Computed values

According to HSE06 + SOC, the Cd₀.₇₅Mg₀.₂₅S₀.₅₆₂₅Te₀.₄₃₇₅–Hg₀.₆₈₇₅Cd₀.₃₁₂₅S₀.₅₆₂₅Se₀.₄₃₇₅ heterointerface, (001) orientation, at the in-plane lattice constant of CdS₀.₅₆₂₅Se₀.₄₃₇₅ has a conduction band offset Ec(Hg₀.₆₈₇₅Cd₀.₃₁₂₅S₀.₅₆₂₅Se₀.₄₃₇₅) − Ec(Cd₀.₇₅Mg₀.₂₅S₀.₅₆₂₅Te₀.₄₃₇₅) of -1.237 eV, a valence band offset Ev(Cd₀.₇₅Mg₀.₂₅S₀.₅₆₂₅Te₀.₄₃₇₅) − Ev(Hg₀.₆₈₇₅Cd₀.₃₁₂₅S₀.₅₆₂₅Se₀.₄₃₇₅) of 0.237 eV, a calculated Eg(Cd₀.₇₅Mg₀.₂₅S₀.₅₆₂₅Te₀.₄₃₇₅) of 1.527 eV and a calculated Eg(Hg₀.₆₈₇₅Cd₀.₃₁₂₅S₀.₅₆₂₅Se₀.₄₃₇₅) of 0.527 eV.

At the r²SCAN+rVV10 level, Cu(001) on InTaO4(010) (wolframite structure) (remark: this method failed a lab check: a work of adhesion's change between two substrates) shows an interfacial cleavage energy of 1.43 J/m², a W_adh (upper limit 2 × metal surface energy) of 1.43 J/m² and a Young's contact angle of 107 degrees.

At the r²SCAN with HSE06 band edges level, PdBi2 on AlGaN2(000-1) (remark: this method failed its lab check) shows an n-type SBH of 2.82 eV and a p-type SBH of 1.37 eV.

At the r²SCAN level, crystalline HfMoN2 on amorphous HfO2 with 7 O/nm² between them (remark: a learned potential made the glass; this method failed its lab check) shows an EWF of 5.119 eV.

At the r²SCAN+rVV10 with HSE06 band edges level, CdSnP₂ (100) on top of Ba₂ZnO₃ (001) shows a valence band offset Ev(CdSnP₂) − Ev(Ba₂ZnO₃) of 2.64 eV and a conduction band offset Ec(CdSnP₂) − Ec(Ba₂ZnO₃) of -0.63 eV.

At the r²SCAN+rVV10 level, Ti (0001) on Ta-terminated TaN (10−12) (tungsten carbide type) shows a vertical distance across the interface of 1.95 Å.

At the r²SCAN+rVV10 with HSE06 band edges level, a Ti₃C₂Cl₂ contact to ML ZrSe₂ (remark: this method failed a lab check: a barrier's change between two contacts, against spectra) shows an n-type SBH of 0.222 eV and a p-type SBH of 0.82 eV.

According to r²SCAN+rVV10, ML MoS₂ covered by Ta₂O₅ (100) (remark: carriers leaked into the film; this method missed its lab check) has a film ε∞,zz (z along the surface normal) of 5.12.

According to r²SCAN+rVV10, Pt (111) on Ga₂O₃ (11−20) (corundum type) (remark: this method failed a lab check: a work of adhesion's change between two substrates) has an interfacial cleavage energy of 1.44 J/m², a W_adh (upper limit 2 × metal surface energy) of 1.44 J/m² and a Young's contact angle of 108 degrees.

At the HSE06 + SOC level, the Hg₀.₀₆₂₅Zn₀.₉₃₇₅Se₀.₁₈₇₅Te₀.₈₁₂₅–In₀.₃₇₅Al₀.₆₂₅P₀.₁₂₅Sb₀.₈₇₅ heterointerface, (110) orientation, at the in-plane lattice constant of InAs (remark: this method failed a lab check: barrier for electrons) shows a conduction band offset Ec(In₀.₃₇₅Al₀.₆₂₅P₀.₁₂₅Sb₀.₈₇₅) − Ec(Hg₀.₀₆₂₅Zn₀.₉₃₇₅Se₀.₁₈₇₅Te₀.₈₁₂₅) of 0.126 eV.

At the r²SCAN+rVV10 with HSE06 band edges level, fcc Co (100) on top of B₆O (01-12) (remark: this method failed a lab check: a barrier's change between two metals on one substrate) shows an n-type SBH of 1.22 eV and a p-type SBH of 1.58 eV.

According to r²SCAN+rVV10, cubic CuI (110) on top of CuInSe₂ (110) (remark: not checked against measurements) has a valence band offset Ev(CuI) − Ev(CuInSe₂) of 0.22 eV and a conduction band offset Ec(CuI) − Ec(CuInSe₂) of 1.74 eV.